DD-PBE0 on HSE06 geometries run on hexagonal La2O3, Ge_La-H_i associate, charge +1, spin 1/2, about Cs symmetry, nucleus: La with 7 O at 2.34 to 2.66 Å, 3.45 Å from the atom with the most spin (remark: this charge is never the stable one; the isotropic part lacks core polarization) finished: A_iso(¹³⁹La) = 15.3 MHz, axial component T of the ¹³⁹La A-tensor (A∥ = a_iso + 2T) = 0.52 MHz